DFT results

PtFeSc2 (Fm-3m), point defect Pt_Fe^0, 32-atom supercell by PBEsol+DMFT => largest lasting moment of a d shell in the paramagnet 0.829 μB, largest instantaneous moment of a d shell 1.836 μB
ordered SiS0.5Se1.5 (Cm), point defect I_Se (site 1 of 3), on 1 of 24 sublattice sites by LDA (remark: doubtful: it relaxed to a cell whose proportions differ from the given one's by over 8%) => net spin moment of the cell 0.750 μB, largest spin moment on one atom 0.157 μB